Simulation summary

r²SCAN+rVV10 run on B-doped wurtzite Al0.75Sc0.25N with B on 8.33% of cation sites, (0001)-oriented film at +1% biaxial strain, single Al32Sc12B4N48 special quasirandom structure finished: average Bader charge per Al atom = 2.49 e, average Bader charge per B atom = 2.25 e, average Bader charge per Sc atom = 1.89 e, average Bader charge per N atom = -2.32 e
r²SCAN+rVV10 run on Be-Si co-doped wurtzite AlN with 12.5% Be and 12.5% Si on the cation sites, 0 GPa, Al36Be6Si6N48 quasirandom supercell, single configuration finished: average Bader charge per Al atom = 2.50 e, average Bader charge per Si atom = 3.16 e, average Bader charge per Be atom = 1.73 e, average Bader charge per N atom = -2.49 e
r²SCAN+rVV10 run on In-doped wurtzite Al0.75Sc0.25N with In on 2.08% of cation sites, 0 GPa, Al35Sc12InN48 quasirandom supercell, single configuration finished: average Bader charge per Al atom = 2.50 e, average Bader charge per Sc atom = 1.89 e, average Bader charge per In atom = 1.52 e, average Bader charge per N atom = -2.32 e
r²SCAN+rVV10 run on h-BN-like AlN with 8.33% In substitution on the cation sublattice, layers constrained to be planar, 0 GPa, Al44In4N48 quasirandom supercell, single configuration finished: average Bader charge per Al atom = 2.52 e, average Bader charge per In atom = 1.66 e, average Bader charge per N atom = -2.45 e